Compound	Space group	System	Method	Remark	Result
wurtzite gallium(III) nitride	-	fluorine-phosphorus pair (F_i–P_N), charge +1, Cs symmetry, local vibrational mode: the highest of 4, shared by the defect's F and P	DFT-r2SCAN	may lie within the host's longitudinal optical band	KE(defect F)/KE(mode) 0.49; KE(defect P)/KE(mode) 0.16; mode kinetic energy fraction on the larger contributor of 2 nearby N atoms 0.12; fraction of the mode's kinetic energy on a nearby N atom (smaller contribution of 2 such atoms) 0.11; vibration angle of the defect's F atom with respect to the c-axis 20 °
amorphous oxide with a metal composition of In:Ga:Zn = 1:3:2	-	O atom (bonded to 1 In, 2 Ga and 1 Zn; to 1 In and 2 Ga without the defect; 3.35 Å from the defect) at an O vacancy (charge 0; the missing O was bonded to 1 In and 2 Zn; nearest metals Zn at 1.8 Å, In at 1.8 Å, Zn at 1.8 Å, In at 3.4 Å and In at 3.4 Å)	LAK on r2SCAN geometries	such values missed their lab check; a learned potential made the glass	¹⁷O C_Q -3.19 MHz
Cu(hfac) adsorbed on Al/Cu-terminated θ-CuAl2(101)	-	hfac: hexafluoroacetylacetonate	rev-vdW-DF2	-	q_ads (Bader) -2.72 e; change in work function due to adsorption of one adsorbate per 1.88 nm² 0.49 eV; upper end of the adsorbate's harmonic vibrational spectrum 3063 cm^-1
diffusion of the pair of substitutional Cu and a vacancy on Ru sites along the Σ9 (221)[1-10] symmetric tilt grain boundary in CsCl-type RuAl	-	-	DFT-r2SCAN	not checked against measurements	E_m along [1-10] 1.77 eV; E_m along [11-4] 2.88 eV; lowest-direction migration energy relative to bulk -0.50 eV; migration barrier in the easiest direction minus the bulk's, plus the segregation energy -1.26 eV
the gas-phase protolysis Al(C2H5)2(CH3O) + CH3OH → Al(C2H5)(CH3O)2 + C2H6	-	-	r2SCAN-D4//ωB97X-D3(BJ)	-	enthalpy of reaction at 298 K -151.0 kJ/mol
WF6 on the (0001) face of α-quartz SiO2 with 9.7 F per nm²	-	adsorbed without dissociation, 0.70/nm²	r2SCAN+rVV10	-	adsorbate net charge from Bader analysis 0.00 e; vacuum level shift ΔE_vac due to adsorption -0.04 eV
monoclinic hafnia	P2_1/c	tantalum-lutetium pair (Ta_Hf–Lu_Hf), charge +1, spin 1/2, about C1 symmetry, nucleus: Lu with 7 O at 2.15 to 2.33 Å, part of the defect, 2.33 Å from the atom with the most spin	DFT-HSE06	-	integrated spin magnetization in the atom's Voronoi volume -0.003 electrons; integrated s spin density inside the atomic PAW sphere -0.001 electrons; integrated p spin density inside the atomic PAW sphere -0.001 electrons; atomic d spin population ρ_d (PAW sphere) -0.006 electrons; f-orbital spin population in the atom's PAW sphere 0.003 electrons
zinc blende Si0.5Ge0.5	-	palladium replacing silicon (Pd_Si), an ordered alloy, charge -1, spin 1/2, about C1 symmetry, nucleus: Ge with 4 Si at 2.40 Å, 5.96 Å from the atom with the most spin	DD-PBE0 on HSE06 geometries	not the lowest state that a search found; the ground state is unsure; sensitive to the k-mesh; the isotropic part lacks core polarization	a_iso(⁷³Ge) -15.8 MHz; ⁷³Ge dipolar hyperfine constant T (A∥ = a_iso + 2T) -1.49 MHz